Calculations on C8H12Br2N5ORe [P-1, no. 2] with r2SCAN+rVV10 yield a volume of 12 Å³ per atom.
Calculations on Li2PbUBr8 [P-1, no. 2] with HSE06 hybrid DFT yield a sizes of the largest moments within atomic spheres (U) of 1.93 μB.
Calculations on CaZn4Ga3 [P4/mmm, no. 123] with r2SCAN meta-GGA yield a shear modulus of 29.3 GPa, a Young's modulus of 76.8 GPa, a Poisson ratio of 0.31, a density of 5.83 g/cm³, a hydrostatic bulk modulus of 67.7 GPa and a universal anisotropy index of 0.43.
With r2SCAN meta-GGA, we obtain for Sr3Cu2 [R-3, no. 148] an elastic constant (C15) of -0.3 GPa.
Calculations on YCu11Al [C2/m, no. 12] with r2SCAN meta-GGA yield a mean Bader charge (Y) of 1.77 e, a mean Bader charge (Cu) of -0.31 e and a mean Bader charge (Al) of 1.66 e.
With r2SCAN meta-GGA, we obtain for Sc3Ir [Pnma] an electrons per atom (filled shells, Sc 3d) of 1.8, a band centre from the Fermi level (filled shells, Sc 3d) of -1.80 eV, an electrons per atom (filled shells, Ir 5d) of 8.1 and a band centre from the Fermi level (filled shells, Ir 5d) of -3.17 eV.
Calculations on SrZrSi2O7 [C2, no. 5] with r2SCAN meta-GGA yield a nearest neighbours (Si–O) of 1.61 Å, a nearest neighbours (Zr–O) of 2.06 Å and a nearest neighbours (Sr–O) of 2.40 Å.
Calculations on TlInNpBr6 [P42nm, no. 102] with r2SCAN+U yield a sizes of spin moments (with spin-orbit coupling, Np) of 2.86 μB.